Computed values

r2SCAN+rVV10 predicts that Ba2VSe4 in P21/m (at 600 K) has a lattice thermal conductivity within one 100 nm grain (a) of 0.46 W/(m K), a lattice thermal conductivity within one 100 nm grain (b) of 0.54 W/(m K) and a lattice thermal conductivity within one 100 nm grain (c) of 0.55 W/(m K).

r2SCAN predicts that NdHo3S6 in P21/m (at 600 K) has a lattice thermal conductivity within one 100 nm grain (a) of 1.1 W/(m K), a lattice thermal conductivity within one 100 nm grain (b) of 1.8 W/(m K) and a lattice thermal conductivity within one 100 nm grain (c) of 1.3 W/(m K).